First-principles data

[r²SCAN+D3(BJ)-ATM] CuBO₂ (space group I4̄2d, No. 122), (110) facet, slab thickness = 6.1 Å: electron affinity = 3.30 eV
[r2SCAN] Cd4ZnS5 (space group Imm2), (100) surface, 8.1 Å film: electron affinity = 4.06 eV
[HSE06] OsBiSe (space group P2₁/c, No. 14), (010) facet, slab thickness = 12.8 Å: electron affinity = 4.34 eV
[TM] CdMn2Br6 (space group C2/m), sheet, 1 layer: electron affinity = 4.12 eV